Relaxed structures from a DFT study of one Sb atom on free-standing monolayer 1H-MoTe2 with one Mo vacancy

They can include metastable forms and reference structures, such as a clean host or a free molecule. Learned potentials proposed many of the starting structures, and made any amorphous part.

A slab (Mo20SbTe42, net moment 1 μB), relaxed in r2SCAN+rVV10:
63
Lattice="15.928 3.0653 0 -10.6187 12.2614 0 0 0 18" pbc="T T F"
Te 7.037 2.042 6.534
Te -1.772 5.109 6.548
Te 5.298 5.101 6.536
Te 8.859 5.102 6.543
Te 10.637 8.145 6.531
Te -3.56 8.193 6.538
Te -0.007 8.154 6.535
Te 3.557 8.205 6.532
Te 7.076 8.181 6.54
Te -5.311 11.244 6.541
Te -1.745 11.246 6.537
Te -0.011 14.3 6.542
Te 3.483 2.028 6.614
Te 1.767 5.117 6.553
Te 12.431 5.078 6.619
Te 1.782 11.244 6.556
Te 8.844 11.239 6.56
Te 5.316 11.288 6.59
Te -0.006 1.914 6.935
Te -8.918 11.287 6.891
Te 3.611 14.351 6.894
Mo 8.809 3.045 8.326
Mo 7.073 6.127 8.325
Mo -3.549 6.155 8.329
Mo 3.549 6.173 8.326
Mo -1.77 9.198 8.323
Mo 1.756 9.178 8.328
Mo 8.877 9.165 8.326
Mo -3.518 12.252 8.328
Mo 12.234 3.045 8.443
Mo 5.282 3.07 8.355
Mo -1.83 3.196 8.448
Mo 1.818 3.196 8.447
Mo -0.008 6.129 8.363
Mo 10.627 6.119 8.357
Mo -5.319 9.213 8.359
Mo 5.32 9.224 8.353
Mo 3.505 12.146 8.44
Mo 7.121 12.149 8.439
Mo -6.932 12.26 8.442
Mo 0.013 12.265 8.359
Te 7.05 2.041 10.13
Te 5.31 5.127 10.127
Te 8.829 5.1 10.121
Te -3.535 8.191 10.13
Te -0.016 8.181 10.134
Te 3.552 8.196 10.131
Te 7.09 8.158 10.121
Te 10.63 8.157 10.136
Te -1.76 11.225 10.131
Te 10.463 2.017 10.203
Te 3.554 2.065 10.21
Te 12.362 5.116 10.206
Te -1.826 5.246 10.207
Te 1.823 5.254 10.198
Te 1.697 11.135 10.19
Te 8.929 11.128 10.184
Te -5.169 11.222 10.205
Te 5.316 11.206 10.224
Te -0.004 2.559 10.439
Te -8.413 10.991 10.415
Te 3.101 14.053 10.418
Sb -0.001 0.004 11.468

A slab (Mo20SbTe42, net moment 1 μB), relaxed in r2SCAN+rVV10:
63
Lattice="15.928 3.0653 0 -10.6187 12.2614 0 0 0 18" pbc="T T F"
Te -8.577 11.047 6.297
Te 8.932 11.1 6.519
Te -5.187 11.191 6.516
Te 3.502 2.076 6.587
Te 5.316 5.091 6.645
Te -3.506 8.115 6.645
Te 3.532 8.163 6.629
Te 5.228 11.224 6.592
Te 7.087 2.011 6.66
Te -1.756 5.01 6.718
Te 1.756 5.098 6.668
Te 8.884 5.074 6.703
Te -0.006 8.11 6.661
Te 7.092 8.143 6.65
Te 10.659 8.074 6.677
Te -1.718 11.215 6.668
Te 1.75 11.219 6.685
Te 0.048 14.293 6.747
Te 12.431 5.038 6.797
Te -0.015 1.881 6.995
Te 3.688 14.386 7.066
Mo 7.152 12.076 8.258
Mo -6.921 12.246 8.26
Mo 5.276 3.03 8.425
Mo 3.55 6.142 8.433
Mo 1.752 9.142 8.449
Mo -5.335 9.183 8.364
Mo -1.756 9.165 8.449
Mo 5.306 9.198 8.419
Mo 8.897 9.154 8.431
Mo -3.526 12.195 8.433
Mo 8.827 3.026 8.486
Mo 1.804 3.119 8.507
Mo -3.541 6.091 8.469
Mo -0.006 6.087 8.495
Mo 7.078 6.102 8.453
Mo 10.64 6.083 8.542
Mo 0.005 12.231 8.518
Mo 3.486 12.155 8.53
Mo -1.839 3.085 8.639
Mo 12.307 3.062 8.658
Te -9.298 11.463 9.19
Te 3.533 1.929 10.197
Te 7.02 1.985 10.233
Te 5.297 5.071 10.225
Te -7.085 8.183 10.179
Te -3.582 8.183 10.206
Te 3.569 8.175 10.232
Te 7.082 8.167 10.215
Te -5.362 11.194 10.183
Te 5.39 11.244 10.204
Te 8.807 5.078 10.282
Te -1.812 5.193 10.345
Te 1.831 5.172 10.284
Te -0.013 8.145 10.265
Te 10.608 8.17 10.285
Te 1.723 11.11 10.309
Te -1.799 11.187 10.269
Te 12.349 5.104 10.435
Te -0.132 14.25 10.362
Te 0.039 2.443 10.606
Te 3.183 14.017 10.636
Sb -10.397 12.102 11.703

A slab (Mo20SbTe42, net moment 1 μB), relaxed in r2SCAN+rVV10:
63
Lattice="15.928 3.0653 0 -10.6187 12.2614 0 0 0 18" pbc="T T F"
Te 1.787 5.228 7.136
Te -5.213 11.205 7.134
Te 3.502 2.035 7.245
Te 7.035 2.034 7.193
Te -0.006 2.297 7.214
Te 5.293 5.119 7.213
Te 8.835 5.092 7.219
Te 12.384 5.098 7.218
Te -1.792 5.199 7.16
Te -7.001 8.102 7.167
Te 10.643 8.147 7.197
Te -3.537 8.183 7.199
Te -0.014 8.177 7.203
Te 3.547 8.207 7.205
Te 7.095 8.172 7.21
Te -8.63 11.115 7.211
Te -1.764 11.238 7.21
Te 1.709 11.182 7.154
Te 5.32 11.241 7.216
Te 3.346 14.192 7.22
Te -0.101 14.278 7.16
Sb 0.01 0.001 8.998
Mo 8.795 3.018 9
Mo 12.203 3.027 9
Mo 5.296 3.067 9
Mo -1.849 3.242 9
Mo 1.804 3.302 9.001
Mo 0.004 6.134 9
Mo 7.068 6.132 9
Mo 10.621 6.119 9
Mo -3.537 6.158 9
Mo 3.516 6.172 9
Mo -5.294 9.209 9
Mo -1.777 9.194 9
Mo 1.741 9.198 9
Mo 5.324 9.203 8.999
Mo 8.903 9.169 9
Mo 3.429 12.116 9
Mo 7.2 12.115 9
Mo -6.863 12.187 9.001
Mo -3.544 12.248 9
Mo 0.009 12.263 9
Te 3.503 2.036 10.757
Te 7.035 2.033 10.807
Te -0.006 2.296 10.785
Te 5.293 5.119 10.787
Te 8.835 5.092 10.781
Te 12.384 5.098 10.782
Te -1.792 5.199 10.841
Te -7.002 8.102 10.833
Te 10.642 8.146 10.804
Te -3.537 8.183 10.801
Te -0.014 8.178 10.797
Te 3.548 8.207 10.794
Te 7.095 8.172 10.79
Te -8.631 11.116 10.788
Te -1.764 11.238 10.789
Te 1.71 11.183 10.845
Te 5.32 11.241 10.783
Te 3.347 14.192 10.775
Te -0.101 14.278 10.839
Te 1.787 5.228 10.865
Te -5.212 11.205 10.866
